Ti$_{5}$Fe$_{4}$Ni in P4/mmm | r²SCAN | formation energy -0.24 eV per atom
Hf$_{2}$Ni$_{3}$CuAl$_{2}$ in P3m1, under an applied pressure of 6 GPa | r²SCAN | density of states within about 0.2 eV of the Fermi level 0.365 states/eV per atom
LuBiO$_{4}$ in P2$_{1}$/c, -0.5% axial strain in the [001] direction | PBE0 | calculated band gap 3.13 eV
TiNiCo6 in I4/mmm | N12 | density of states within about 0.4 eV of the Fermi level 1.284 states/eV per atom | spin polarisation near the Fermi level -41.62 % | largest spin moment on one atom 1.237 μB
UBi$_{2}$O$_{6}$ in P-3m1, (0001) plane strained biaxially by +3% | r²SCAN | calculated smallest direct gap 2.012 eV
UPdIn in P-62m | BEEF-vdW (remark: doubtful: it includes the strain energy of another functional's geometry) | formation energy -0.24 eV per atom
Zr2MnCu in Immm, +3% biaxial strain in the (001) plane | r²SCAN | density of states within about 0.4 eV of the Fermi level 0.823 states/eV per atom | energy relative to the unstrained cell 19.38 meV/atom | mean in-plane stress, positive in tension 6.277 GPa
ordered Hg$_{0.25}$Zn$_{0.75}$S$_{0.5}$Te$_{0.5}$ in R3m | HSE06 | calculated band gap 0.17 eV